Within HSE06, the (001) face of Cu2InSn [Pmmn, orthorhombic] (21.3 Å thick) is found to have a calculated band-gap energy of 0.0 eV.

Within PBEsol, the (001) face of ordered Mg0.5Zn0.5O [I41/amd, tetragonal] (10.6 Å thick) is found to have a specific surface energy of 0.9 J m⁻².

Within BEEF-vdW, Y4Ir3Au [P4/mmm] is found to have a density of states within about 0.4 eV of the Fermi energy of 0.530 states/eV per atom.

Within r2SCAN, Cd5Zn2Se7 [R3m, rhombohedral] is found to have a lattice constant a of 4.232 Å and a cell length c of 73.21 Å.

Within HSE06, PrAlO3 [R-3c, rhombohedral] is found to have a net spin moment of 0.4 Bohr magnetons per atom.

Within HSE06, the (110) face of ordered TiTa0.5Nb0.5C2 [P4mm, tetragonal] (11.0 Å thick) (remark: doubtful: it includes the strain energy of another functional's geometry) is found to have a specific surface energy of 1.7 J m⁻².

The (11-20) surface of Sn3Ge4C [P3m1] (6.1 Å film) was studied in WC (remark: doubtful: it includes the strain energy of another functional's geometry), where its specific surface energy equals 0.5 J m⁻².

Within r2SCAN, V4N3 [Fmmm, orthorhombic] is found to have a density of states within about 0.4 eV of the Fermi energy of 0.608 states/eV per atom.